Simulation summary

[N12] Nb2W3MoC6 (Pmm2, no. 25): density of states within about 0.4 eV of the Fermi level = 0.472 states/eV per atom
[DFT (LDA)] RuRhPt2Al4 (P4mm): density of states within about 0.4 eV of the Fermi level = 0.294 states/eV per atom
[optB88-vdW] ordered LaAs0.8Sb0.2 (Immm, no. 71), Te-for-As substitution (TeAs) (site 1 of 2), 1 in 12: density of states within about 0.4 eV of the Fermi level = 0.156 states/eV per atom
[DFT-PBEsol] Mn2ZnC (P63/mmc, no. 194), neutral Zn vacancy (VZn), 32-atom cell: density of states within about 0.4 eV of the Fermi level = 0.757 states/eV per atom, spin polarisation near the Fermi level = 0.53 %, net spin moment of the cell = 30.52 μB, largest spin moment on one atom = 2.002 μB
[DFT-PBEsol] TiAl3-type Pd3In, Sn-for-Pd substitution (SnPd) (site 2 of 2), 1 in 24: density of states within about 0.4 eV of the Fermi level = 0.472 states/eV per atom
[AM05] Zr4CO (Pnc2, no. 30): density of states within about 0.4 eV of the Fermi level = 0.754 states/eV per atom
[DFT-HSE06] Sr2Ir3AgSn4 (P-4m2, no. 115), neutral Ag-on-Sn antisite (AgSn) (site 1 of 3), 30-atom cell: density of states within about 0.4 eV of the Fermi level = 0.492 states/eV per atom
[DFT-PBEsol] Ag3In2GaSe6 (C2/m, no. 12): density of states within about 0.4 eV of the Fermi level = 0.351 states/eV per atom, energy of mixing from AgInSe2 and AgGaSe2 in the R-3m structure = 5.747 meV/atom
[DFT (LDA)] TaMoN (P4/nmm), Zr substituting for Ta, 1 in 8: density of states within about 0.4 eV of the Fermi level = 0.281 states/eV per atom
[SG4] NbMo2RuN4 (P3m1, no. 156), neutral Nb vacancy (VNb), 32-atom cell: density of states within about 0.4 eV of the Fermi level = 0.542 states/eV per atom
[HISS] Ti3GaC (Cmmm, no. 65), neutral Ti self-interstitial (Ti_i), 30-atom cell (remark: doubtful: the average over energy may be far from the value at the Fermi level itself, and can even change the other way): density of states within about 0.4 eV of the Fermi level = 0.407 states/eV per atom
[r²SCAN+rVV10] NbWMo2Te8 (P-6m2, no. 187), S-for-Te substitution (STe) (site 1 of 4), 1 in 32 (remark: doubtful: the cells may differ in a second way, such as a distortion that only some of them made, so their differences needn't come from the stated change): density of states within about 0.4 eV of the Fermi level = 0.305 states/eV per atom
[DFT-r2SCAN] FeNi6Zn (P4/mmm), neutral Ni vacancy (next to 2 Fe, 8 Ni and 2 Zn), 32-atom cell: density of states within about 0.4 eV of the Fermi level = 0.692 states/eV per atom, spin polarisation near the Fermi level = -52.18 %, net spin moment of the cell = 24.64 μB, largest spin moment on one atom = 3.116 μB
[DFT-r2SCAN] Ca2Zn4GeSi3 (C222, no. 21): density of states within about 0.4 eV of the Fermi level = 0.168 states/eV per atom
[DFT-HSE06] V3Cr2 (I4/mmm, no. 139), Fe-for-Cr substitution (Fe_Cr), 1 in 10: density of states within about 0.4 eV of the Fermi level = 0.832 states/eV per atom
[rMS-RPBEl] Sr3Ag9In2 (C2/m, no. 12): density of states within about 0.4 eV of the Fermi level = 0.415 states/eV per atom
[r²SCAN+SOC] Sc6PtTe2 (P31m), neutral Te vacancy, 27-atom cell: density of states within about 0.4 eV of the Fermi level = 1.042 states/eV per atom
[r²SCAN+SOC] Ba3ScNb2O9 (P-3m1, no. 164), neutral Ba vacancy (VBa) (site 2 of 2), 45-atom cell (remark: doubtful: the average over energy may be far from the value at the Fermi level itself, and can even change the other way): density of states within about 0.4 eV of the Fermi level = 0.156 states/eV per atom
[r²SCAN-L] NiAs-type aluminum phosphide, Rh-for-Al substitution (RhAl), 1 in 24: density of states within about 0.4 eV of the Fermi level = 0.149 states/eV per atom
[DFT-r2SCAN] CaPtPdAl2 (P4/nmm, no. 129), neutral Al-on-Pt antisite (AlPt), 40-atom cell: density of states within about 0.4 eV of the Fermi level = 0.447 states/eV per atom
[DFT-HSE06] LaZnAl (Imm2, no. 44), neutral La vacancy (VLa) (site 1 of 2), 24-atom cell (remark: doubtful: the average over energy may be far from the value at the Fermi level itself, and can even change the other way): density of states within about 0.4 eV of the Fermi level = 0.396 states/eV per atom
[r²SCAN+D3(BJ)] NiAs-type IrSn, Bi on the Ir site, 16.7% Bi: density of states within about 0.4 eV of the Fermi level = 0.457 states/eV per atom
[DFT-PBEsol] HfTiPd (P4/mmm): density of states within about 0.4 eV of the Fermi level = 0.727 states/eV per atom
[DFT-PBEsol] Ti2CrPt9 (P4/mmm, no. 123): density of states within about 0.4 eV of the Fermi level = 0.712 states/eV per atom, spin polarisation near the Fermi level = 44.87 %, largest spin moment on one atom = 3.090 μB